Calculated properties

Crystal, Space group, Theory, Remark, Result
Al15O48RuW8, P312, HSE06, the magnetic order is undecided, largest atom-resolved magnetic moment 0.62 μB; Js 0.02 T
As4MoO20V3, P2, r²SCAN+rVV10, -, largest atom-resolved magnetic moment 0.35 μB; Js 0.00 T; E(lowest non-FM order) − E(FM) -14 meV per magnetic atom
Gd3In2Mg3Pb, P-62m, r²SCAN+rVV10, -, largest atom-resolved magnetic moment 7.20 μB; Js 1.10 T; modulus of the electron spin polarization P(EF) 77 %; E(lowest non-FM order) − E(FM) 12 meV per magnetic atom
CdFe2MgO24P6Ti2, R3, r²SCAN+U, -, largest atom-resolved magnetic moment 4.02 μB; Js 0.00 T; E(lowest non-FM order) − E(FM) -17 meV per magnetic atom
C2Sc4Se, Cmcm, r2SCAN, -, largest atom-resolved magnetic moment 0.15 μB; Js 0.00 T; modulus of the electron spin polarization P(EF) 0.00 %
MgMnTe2, P-4m2, r²SCAN+U, -, largest atom-resolved magnetic moment 4.53 μB; Js 0.00 T; E(lowest non-FM order) − E(FM) -23 meV per magnetic atom
OsSi3Tb3, C2/m, r2SCAN, 4f moments left out; the magnetic order is undecided, largest atom-resolved magnetic moment 0.10 μB; Js 0.04 T; modulus of the electron spin polarization P(EF) 39 %
BaCa2Zn, P4mm, r2SCAN, -, largest atom-resolved magnetic moment 0.06 μB; Js 0.00 T; modulus of the electron spin polarization P(EF) 31 %; E(lowest non-FM order) − E(FM) 20 meV per magnetic atom
Ba15CrP48, P1, r²SCAN+rVV10, the magnetic order is undecided, largest atom-resolved magnetic moment 3.57 μB; Js 0.03 T; E(lowest non-FM order) − E(FM) 0.0 meV per magnetic atom
Ba3CoO5, I4/mcm, r2SCAN, -, largest atom-resolved magnetic moment 2.91 μB; Js 0.00 T; E(lowest non-FM order) − E(FM) -2 meV per magnetic atom
CuGdO8W2, P-1, r²SCAN+U, the magnetic order is undecided, largest atom-resolved magnetic moment 6.87 μB; Js 0.54 T; E(lowest non-FM order) − E(FM) 0.0 meV per magnetic atom
Be2GaRu2, P4/mbm, r2SCAN, -, largest atom-resolved magnetic moment 0.36 μB; Js 0.00 T; modulus of the electron spin polarization P(EF) 0.00 %; E(lowest non-FM order) − E(FM) -9 meV per magnetic atom
Co7Mn, Im-3m, r2SCAN, -, largest atom-resolved magnetic moment 3.40 μB; Js 2.19 T; modulus of the electron spin polarization P(EF) 59 %; E(lowest non-FM order) − E(FM) 188 meV per magnetic atom
Er2UCo2, C2/c, r2SCAN, 4f moments left out, largest atom-resolved magnetic moment 0.96 μB; Js 0.12 T; modulus of the electron spin polarization P(EF) 20 %
La3CoO7, Cmcm, r²SCANh, -, largest atom-resolved magnetic moment 1.62 μB; Js 0.15 T; E(lowest non-FM order) − E(FM) 1 meV per magnetic atom
BaLaO6RuZn, P1, r2SCAN, -, largest atom-resolved magnetic moment 1.53 μB; Js 0.00 T; E(lowest non-FM order) − E(FM) -22 meV per magnetic atom
Cd8Cu15S16Sn8Te16Ti, P1, r²SCAN+rVV10, the magnetic order is undecided, largest atom-resolved magnetic moment 0.72 μB; Js 0.01 T; E(lowest non-FM order) − E(FM) 0.0 meV per magnetic atom
BaCo2NdO5, Pmmm, r2SCAN, 4f moments left out; the magnetic order is undecided, largest atom-resolved magnetic moment 2.57 μB; Js 0.09 T; modulus of the electron spin polarization P(EF) 12 %; E(lowest non-FM order) − E(FM) -77 meV per magnetic atom
CdDy5, C2/m, r2SCAN, 4f moments left out; the magnetic order is undecided, largest atom-resolved magnetic moment 0.23 μB; Js 0.04 T; modulus of the electron spin polarization P(EF) 5 %
BiO7Ru2, I212121, r2SCAN, -, largest atom-resolved magnetic moment 1.12 μB; Js 0.00 T; modulus of the electron spin polarization P(EF) 0.00 %; E(lowest non-FM order) − E(FM) -63 meV per magnetic atom
CoDy2Si2, C2/m, r2SCAN, 4f moments left out; the magnetic order is undecided, largest atom-resolved magnetic moment 1.09 μB; Js 0.03 T; modulus of the electron spin polarization P(EF) 19 %; E(lowest non-FM order) − E(FM) -1 meV per magnetic atom
Rb3MnBr5, I4/mcm, r2SCAN, the magnetic order is undecided, largest atom-resolved magnetic moment 4.32 μB; Js 0.00 T; E(lowest non-FM order) − E(FM) 0.0 meV per magnetic atom
B2Ir3Sc, P6/mmm, r2SCAN, the magnetic order is undecided, largest atom-resolved magnetic moment 0.25 μB; Js 0.00 T; modulus of the electron spin polarization P(EF) 0.00 %; E(lowest non-FM order) − E(FM) -1 meV per magnetic atom
CoGeNb, Pnma, r2SCAN, the magnetic order is undecided, largest atom-resolved magnetic moment 0.55 μB; Js 0.00 T; modulus of the electron spin polarization P(EF) 0.00 %; E(lowest non-FM order) − E(FM) -2 meV per magnetic atom